First-principles data

Q: What does r²SCAN+rVV10 give for the reaction (O)2Ti(OiPr)2* + H2O → (O)2Ti(OH)(OiPr)* + iPrOH (co-reactant's ligand exchange; following O-H* + Ti(OiPr)4 → O-Ti(OiPr)3* + iPrOH and then O-H* + O-Ti(OiPr)3* → (O)2Ti(OiPr)2* + iPrOH; the grafted Ti is bonded to two O of the surface) on hydroxylated anatase TiO2(001) with 4.7×10¹⁴ cm⁻² terminal OH groups (1.28 nm² supercell)?
A: The product-state bond length of the newly formed Ti–O bond is 1.83 Å and the product-state bond length of the newly formed H–O bond is 0.97 Å.

Task: estimate the r²SCAN+rVV10 result for the reaction Si-O-H* + Ti(OMe)4 → Si-O-Ti(OMe)3* + MeOH (next cycle's ligand exchange; following O-H* + SiCl4 → O-SiCl3* + HCl and then O-SiCl3* + H2O → O-SiCl2(OH)* + HCl and then O-SiCl2(OH)* + H2O → O-SiCl(OH)2* + HCl and then O-SiCl(OH)2* + H2O → O-Si(OH)3* + HCl; the grafted Si is bonded to one O of the surface) on α-cristobalite SiO2(101) at a hydroxyl coverage of 4.9 nm⁻² (one OH per silanol Si) (cell area 1.63 nm²).
Answer: product bond length r(Ti–O) for the newly formed bond 1.83 Å